Calculated properties

According to a mean-field microkinetic model on rev-vdW-DF2 (worse than guessing on published processes), thermal ALD of MoSi2 on Si-terminated hexagonal MoSi2(10-11) from MoH2Cp2, then Si3H8 (doses: 10 Pa for 2 s then 100 Pa for 10 s, with 5 s purges) (remark: this model missed its lab check; growth from the precursor alone may be false; the model has no sink for the precursor's carbon, so any that stays limits growth; saturation is unsure, as dense layers rebuild the surface; no growth of MoSi2, with solid MoC favoured; that may be false, as this functional puts deposition too far uphill) has a net Mo gain per ALD cycle at a substrate temperature of 100 °C of 0.00 atoms/nm² and a net Si gain per ALD cycle at a substrate temperature of 100 °C of 0.013 atoms/nm².
At the r2SCAN+rVV10//rev-vdW-DF2 level, the reaction CH₃CH₂OH* → CH₂CH₂OH* + H* on Mo(110) with 1.1 toluene per nm² preadsorbed (1.75 nm² cell) (remark: the same calculation in rev-vdW-DF2 missed its lab check on clean surfaces' barriers) shows an Ea from the adsorbed reactant of 0.73 eV and a transition-state energy relative to the separately adsorbed products of 1.39 eV.
At the RPBE level, fcc Cu Σ5 (210)[001] symmetric tilt GB with H on an interstitial site (one H atom per 0.14 nm² of boundary, pulled along its normal at 0 K with the lateral lattice held, 30-site bicrystal 3.6 Å across at its narrowest with boundaries 12 Å apart) (remark: not checked against measurements) shows a gain in theoretical tensile strength over the clean boundary (negative if weakened) of -23.5 %.
At the r2SCAN+rVV10 level, the band of the C-C stretch of CH3 bonded to C (mixed with the rock of CH3 bonded to C; skeletal bend at C bonded to three C and N; the highest in wavenumber of 3 such; 4 modes per cell) at the reacting site after the step Si-H* + Mo(NtBu)2(NMe2)2 → Si-Mo(NtBu)2(NMe2)* + HNMe2 on (2×1)-reconstructed Si(100) surface with each dimer atom capped by a single H (1.2 nm² cell) (remark: the product may have lower forms) shows an average length of the stretching bonds of 1.532 angstrom, a longitudinal interatomic force constant (Cartesian IFC) of the bond of 16.0 eV/Å² and a weight of the assigned motion in the band of 52 %.
According to transition-state theory on rev-vdW-DF2//r2SCAN+rVV10, the reaction N-H* + CoCp(CO)2 → N-Co(CO)2* + CpH (first ligand exchange) on β-Si₃N₄(0001) bearing 6.0 NH₂ groups and 6.0 NH groups per nm² (1.50 nm² cell) (remark: r2SCAN+rVV10 missed its lab check on barriers) has a log10 of the rate constant in s⁻¹ from the adsorbed state at 100 °C of -13.3, a log10 of the rate constant in s⁻¹ from the adsorbed state at 200 °C of -7.9, a log10 of the rate constant in s⁻¹ from the adsorbed state at 300 °C of -4.3 and a log10 of the rate constant in s⁻¹ from the adsorbed state at 400 °C of -1.8.
According to HSE06 on r2SCAN geometries, a Zn atom (bonded to 4 O; 3.50 Å from the defect) at interstitial H (charge -1; as H on metal; nearest metals Zn at 1.6 Å, Zn at 1.7 Å, In at 3.3 Å, Zn at 3.5 Å and In at 3.6 Å) in amorphous InZnO_x (In/Zn = 1/1) (remark: such values missed their lab check; a learned potential made the glass; usually not the lowest form at this charge; the sign means little, as η is near 1) has a ⁶⁷Zn quadrupolar coupling constant C_Q of -14.4 MHz.
According to r2SCAN on r2SCAN+rVV10 geometries, an Ir atom (bonded to 6 O) of intact adsorbed Ir(acac)3 on bare Ir(111) (coverage 0.63 per nm²) has a net Bader charge of the iridium atom in the ground state of 1.51 e, a Bader charge of Ir with the core hole (hole charge included) of 1.41 e and a core-hole-induced increase in the adsorbate's Bader electron count (overestimates CT) of 0.87.
According to PBEsol, (Ca, Hf) co-substituted perovskite BaTiO₃ (2 Ca on Ba sites and 2 Hf on Ti sites per 8 formula units) (one quasi-random cell, stress-free, space group Cm) (remark: not checked against measurements; its symmetry isn't settled) has a minimum Γ-point optical phonon wavenumber (40-atom cell, without LO/TO splitting) of 23 cm⁻¹ and a Gamma-point frequency of the top optical branch (40-atom cell, nonanalytic term omitted) of 837 cm⁻¹.
According to r2SCAN on r2SCAN+rVV10 geometries, an F atom (bonded to Al of the surface; one of 3 alike) of reacted SF6 (split into F3S (with no bond to the surface) and 3 × F (on Al)) on Al(111) (clean surface) (coverage 0.91 per nm²) (remark: other products may be lower) has a net Bader charge of the fluorine atom in the ground state of -0.88 e, a Bader charge of F with the core hole (hole charge included) of -0.09 e, a core-hole-induced increase in the adsorbate's Bader electron count (overestimates CT) of 0.41 and a difference between the highest and lowest initial-state F 1s shifts of like atoms of 0.50 eV.
At the PBEsol ΔSCF on r2SCAN+rVV10 geometries level, a C atom (in C12H15HfO; bonded to H, 2 C and Hf; one of 8 alike) of the adsorbed product of the step O-Hf(MeCp)2(OMe)* + H2O → O-Hf(MeCp)2(OH)* + MeOH (earlier: Hf(MeCp)2Me(OMe) binds at O-H and loses Me as CH4) on hydroxylated (1̄11) surface of monoclinic HfO₂ with 2.3 terminal and 2.3 bridging OH groups per nm² (coverage 0.76 per nm²) (remark: not checked against measurements; the product may have lower forms) shows a core-level C 1s binding-energy shift (relative to C bonded to H, 2 C and Hf in gaseous Hf(MeCp)2Me(OMe), a mean over 4 such atoms) of -0.11 eV.
At the PBEsol level, Pr-doped polar orthorhombic ZrO₂ (Pca2₁) with Pr on 12.5% of cation sites and charge-compensating vacancies on 3.12% of O sites (stress-free, one quasi-random Zr28Pr4O62 cell) (remark: the polar phase is strongly distorted) shows a mean static k value at fixed strain of 31.9, a static dielectric constant for E ∥ a (long axis), clamped cell of 24.5, a static dielectric constant along b at fixed strain of 32.8 and a low-frequency dielectric constant along [001], the polar axis, at constant strain of 38.4.
At the transition-state theory on RPBE with PBEsol's prefactor level, one Pt adatom on strained Rh(111) (εxx = εyy = +3%) (remark: not checked against measurements; the program warned about an electronic state) shows a hopping rate per path in the easiest direction at 25 °C of 6.6e+09 s⁻¹, a hopping rate per path in the easiest direction at 100 °C of 2e+10 s⁻¹ and a hopping rate per path in the easiest direction at 250 °C of 7.4e+10 s⁻¹.